DFT results

## hexagonal MoSi2N4 (P-6m2, hexagonal)
HSE06 results
atomic volume: 11.9 Å^3/atom

## tetragonal Cs3Zn2F7 (I4/mmm, tetragonal)
r2SCAN+rVV10 results
atomic volume: 16.8 Å^3/atom